Simulation summary

[GGA-PBEsol] NbTa₅As₃P₃ (P3m1), C_P (site 1 of 3), 1/9 substitution: substitution energy = 2.3 eV
[HSE] LiK₅Sb₂ (R-3m), Zn_Li, 1/4 substitution (remark: doubtful: it includes the strain energy of another functional's geometry): substitution energy = 0.9 eV